Simulation summary

Cr on In's site in bixbyite In2O3 in Ia-3 (charge +1, spin 1, on the In site with 6 O at a mean 2.19 Å, about C2 symmetry, nucleus: In with 6 O at 2.13 to 2.26 Å, 3.33 Å from the atom with the most spin, mean of 2 alike) was studied in r²SCAN on HSE06 geometries (remark: the isotropic part lacks core polarization), where its Fermi contact hyperfine parameter a of ¹¹⁵In equals 60.7 MHz and its b(¹¹⁵In) (A∥ = a + 2b) equals 1.77 MHz.
The O_i defect in InGaZnO4 in P2/m, monoclinic (Ga and Zn ordered in rows, charge -1, spin 1/2, about Cs symmetry, nucleus: In with 7 O at 2.17 to 2.36 Å, 3.94 Å from the atom with the most spin) was studied in DD-PBE0 on HSE06 geometries (remark: this charge is never the stable one; the state is in doubt; the isotropic part lacks core polarization), where its Fermi contact hyperfine parameter a of ¹¹⁵In equals -80.6 MHz and its b(¹¹⁵In) (A∥ = a + 2b) equals 2.18 MHz.